Compound; System; Functional; Remark; Result
amorphous Ga-Zn-O with Ga:Zn = 1:1; O atom (bonded to 2 Ga and 1 Zn at 1.84 to 2.03 Å), pristine, quenched model 5; LAK on r²SCAN geometries; "such values missed their lab check; a learned potential made the glass"; ¹⁷O quadrupolar coupling constant C_Q 4.05 MHz
an In vacancy near the interface of pseudomorphic In0.5Ga0.5As on InP(001); 2.2 Å into the In0.5Ga0.5As from interface 1, at a site bonded to 4 As; HSE06; "one site in one model; the defect moves or rebonds away from this site; not converged with the cell's size; this method missed its lab check"; spacing of the (q/q−1) and (q+1/q) charge transition levels, U_eff = ε(q/q−1) − ε(q+1/q), at q = +1 1.13 eV